Task: estimate the r2SCAN+rVV10//rev-vdW-DF2 result for CH2OH adsorbed on Rh(211) precovered with 2.8 CH2CHCH2 per nm² (1.07 nm² cell) (remark: the same calculation in rev-vdW-DF2 missed its lab check on clean surfaces; the slab's lower magnetic state isn't used).
Answer: formation energy (against CH4(g), H2O(g) and H2(g)) 0.93 eV and change in adsorption energy from the clean surface (positive if weaker) 0.40 eV

Q: What does RPBE//rev-vdW-DF2 give for Mo(NH3)P* on the Mo/N-terminated β-Mo2N(001) surface (remark: the same calculation in rev-vdW-DF2 missed its lab check)?
A: The formation energy (against Mo(s), NH3(g), PH3(g) and H2(g)) is -1.07 eV.

Task: estimate the r2SCAN result for an O vacancy near the interface of SiO2 on relaxed Si0.25Ge0.75(001) (site with bonds to 2 Si in the amorphous SiO2 layer, 1.5 Å from interface 1, EF at the top of the Si0.25Ge0.75 valence band, with respect to O2 molecules) (remark: one site in one model; not converged with the cell's size; not checked against measurements).
Answer: formation energy (charge +2) 7.31 eV

Q: What does r2SCAN+rVV10//rev-vdW-DF2 give for adsorbed CH3C(CH)O on Co/Si-terminated CoSi2(110) (remark: the same calculation in rev-vdW-DF2 missed its lab check)?
A: The formation energy (against CH4(g), H2O(g) and H2(g)) is 2.23 eV.

Q: What does rev-vdW-DF2 give for Cp adsorbed on Si/Ti-terminated Ti5Si3(0001) (remark: this method missed its lab check; the program warned about an electronic state)?
A: The formation energy (against CH4(g) and H2(g)) is 3.70 eV.

Task: estimate the rev-vdW-DF2 result for CCF3* on Ir(100) (remark: this method missed its lab check).
Answer: formation energy (against CH4(g), HF(g) and H2(g)) 2.59 eV

Task: estimate the HISS result for a Si vacancy near the interface of Si4O5N2 on Si(001) (7.7 Å into the Si from interface 1, at a site bonded to 4 Si, Fermi level at the VBM of Si, against Si) (remark: one site in one model; not checked against measurements).
Answer: formation energy (charge +2) 4.16 eV, formation energy (charge -1) 5.37 eV and formation energy (charge -2) 6.76 eV

Task: estimate the HISS result for an N vacancy in the near-interface region of Si3N4 on polar-face GaN (2.2 Å from the N-face GaN (000-1) interface (interface 2) into the amorphous Si3N4, bonded to 3 Si, EF at the GaN VBM, N2-molecule reservoir) (remark: one site in one model; its rebonding leaves an atom further out short of a bond; not converged with the cell's size; not checked against measurements).
Answer: formation energy (charge +2) -3.04 eV